First-principles data

With r²SCAN+rVV10 with HSE06 band edges, we obtain for monoclinic La$_{2}$Si$_{2}$O$_{7}$ (011) deposited on cubic LaAlO$_{3}$ (110) a VBM of La$_{2}$Si$_{2}$O$_{7}$ relative to LaAlO$_{3}$ of -0.93 eV and a CBM of La$_{2}$Si$_{2}$O$_{7}$ relative to LaAlO$_{3}$ of 1.15 eV.